* Pt₂Sn₃ intermetallic (P6₃/mmc, No. 194): DFT-r2SCAN square root of the per-axis mean-square displacement (MSD) of Pt at 0 K 0.034 Å, square root of the per-axis mean-square displacement (MSD) of Sn at 0 K 0.037 Å
* Na₂Zn(PO₄)(OH) (P2₁/c, No. 14): DFT-r2SCAN square root of the per-axis mean-square displacement (MSD) of Na at 0 K 0.069 Å, square root of the per-axis mean-square displacement (MSD) of Zn at 0 K 0.045 Å, square root of the per-axis mean-square displacement (MSD) of H at 0 K 0.127 Å, square root of the per-axis mean-square displacement (MSD) of P at 0 K 0.044 Å, square root of the per-axis mean-square displacement (MSD) of O at 0 K 0.064 Å
* strontium calcium iridium oxide Sr₃CaIrO₆ (R3̄c, No. 167): DFT-r2SCAN square root of the per-axis mean-square displacement (MSD) of Sr at 0 K 0.039 Å, square root of the per-axis mean-square displacement (MSD) of Ca at 0 K 0.044 Å, square root of the per-axis mean-square displacement (MSD) of Ir at 0 K 0.026 Å, square root of the per-axis mean-square displacement (MSD) of O at 0 K 0.057 Å
* indium trichloride (C2/m, No. 12): r²SCAN+rVV10 square root of the per-axis mean-square displacement (MSD) of In at 0 K 0.044 Å, square root of the per-axis mean-square displacement (MSD) of Cl at 0 K 0.061 Å
* Cu₃PSe₂S₂ (Pmn2₁, No. 31): DFT-r2SCAN square root of the per-axis mean-square displacement (MSD) of Cu at 0 K 0.053 Å, square root of the per-axis mean-square displacement (MSD) of P at 0 K 0.046 Å, square root of the per-axis mean-square displacement (MSD) of Se at 0 K 0.042 Å, square root of the per-axis mean-square displacement (MSD) of S at 0 K 0.050 Å
* yttrium dioxycarbonate (Cmcm, No. 63): DFT-r2SCAN square root of the per-axis mean-square displacement (MSD) of Y at 0 K 0.035 Å, square root of the per-axis mean-square displacement (MSD) of C at 0 K 0.050 Å, square root of the per-axis mean-square displacement (MSD) of O at 0 K 0.058 Å
* Ag₂MgSiSe₄ (I4̄2m, No. 121): r²SCAN+rVV10 square root of the per-axis mean-square displacement (MSD) of Ag at 0 K 0.058 Å, square root of the per-axis mean-square displacement (MSD) of Mg at 0 K 0.065 Å, square root of the per-axis mean-square displacement (MSD) of Si at 0 K 0.050 Å, square root of the per-axis mean-square displacement (MSD) of Se at 0 K 0.048 Å
* Ba3Ge2B6O16 (P-1): DFT-r2SCAN square root of the per-axis mean-square displacement (MSD) of Ba at 0 K 0.038 Å, square root of the per-axis mean-square displacement (MSD) of Ge at 0 K 0.035 Å, square root of the per-axis mean-square displacement (MSD) of B at 0 K 0.052 Å, square root of the per-axis mean-square displacement (MSD) of O at 0 K 0.058 Å
* ruarsite (RuAsS) (P2₁/c, No. 14): DFT-r2SCAN square root of the per-axis mean-square displacement (MSD) of Ru at 0 K 0.029 Å, square root of the per-axis mean-square displacement (MSD) of As at 0 K 0.035 Å, square root of the per-axis mean-square displacement (MSD) of S at 0 K 0.041 Å
* MgNi2O3 (Immm): r²SCAN+U square root of the per-axis mean-square displacement (MSD) of Mg at 0 K 0.047 Å, square root of the per-axis mean-square displacement (MSD) of Ni at 0 K 0.037 Å, square root of the per-axis mean-square displacement (MSD) of O at 0 K 0.051 Å
* cobalt arsenide sulfide (P2₁3, No. 198): DFT-r2SCAN square root of the per-axis mean-square displacement (MSD) of Co at 0 K 0.035 Å, square root of the per-axis mean-square displacement (MSD) of As at 0 K 0.034 Å, square root of the per-axis mean-square displacement (MSD) of S at 0 K 0.042 Å
* zinc manganese chromium telluride ZnMnCr₄Te₈ (F4̄3m, No. 216): r²SCAN+rVV10 square root of the per-axis mean-square displacement (MSD) of Zn at 0 K 0.048 Å, square root of the per-axis mean-square displacement (MSD) of Mn at 0 K 0.048 Å, square root of the per-axis mean-square displacement (MSD) of Cr at 0 K 0.044 Å, square root of the per-axis mean-square displacement (MSD) of Te at 0 K 0.038 Å
* SrBiCuOSe₂ (P2₁/m, No. 11): DFT-r2SCAN square root of the per-axis mean-square displacement (MSD) of Sr at 0 K 0.043 Å, square root of the per-axis mean-square displacement (MSD) of Bi at 0 K 0.036 Å, square root of the per-axis mean-square displacement (MSD) of Cu at 0 K 0.058 Å, square root of the per-axis mean-square displacement (MSD) of O at 0 K 0.059 Å, square root of the per-axis mean-square displacement (MSD) of Se at 0 K 0.045 Å
* CaMgAg intermetallic (Pnma, No. 62): DFT-r2SCAN square root of the per-axis mean-square displacement (MSD) of Ca at 0 K 0.057 Å, square root of the per-axis mean-square displacement (MSD) of Mg at 0 K 0.064 Å, square root of the per-axis mean-square displacement (MSD) of Ag at 0 K 0.047 Å
* Ca₂SeS (R3̄m, No. 166): DFT-r2SCAN square root of the per-axis mean-square displacement (MSD) of Ca at 0 K 0.051 Å, square root of the per-axis mean-square displacement (MSD) of Se at 0 K 0.042 Å, square root of the per-axis mean-square displacement (MSD) of S at 0 K 0.053 Å
* CoPdTeO6 (P-31c): r²SCAN+U square root of the per-axis mean-square displacement (MSD) of Co at 0 K 0.042 Å, square root of the per-axis mean-square displacement (MSD) of Pd at 0 K 0.029 Å, square root of the per-axis mean-square displacement (MSD) of Te at 0 K 0.028 Å, square root of the per-axis mean-square displacement (MSD) of O at 0 K 0.052 Å